| Formula | Space group | Functional | Remark | Formation energy [eV/atom] |
|---|---|---|---|---|
| SrAg2Al2 | P4/nmm | DFT-HSE06 | doubtful: it includes the strain energy of another functional's geometry | -0.2 |
| BaAu₂InSn | I4̄m2, tetragonal | PET-OMat-S (machine-learned potential) | - | -0.6 |
| Cs₂TcBr₆ | Fm3̄m, cubic | mBEEF | - | -1.2 |
| B₃P₂As | P3m1, trigonal | DFT-PBEsol | - | -0.3 |
| Cd₃Pb₂Sn₃S₈ | Pmm2, orthorhombic | DFT-PBEsol | - | -0.5 |
| YLuO₃ | R3c, rhombohedral | MS-PBEl | doubtful: it includes the strain energy of another functional's geometry | -3.5 |
| Hf₃Cr₃As₂P | P6̄, hexagonal | DFT-HSE06 | - | -0.5 |
| YbGa2Al2 | I4/mmm | SevenNet-0 (machine-learned potential) | - | -0.4 |